tetragonal Ni4Mn3Co (space group P4/mmm) by GGA-PBEsol (remark: not the ground state) -> V/N 10.5 A^3/atom
monoclinic AlB2N3 (space group Cm), external pressure of 7.5 GPa by rev-vdW-DF2 -> V/N 8.4 A^3/atom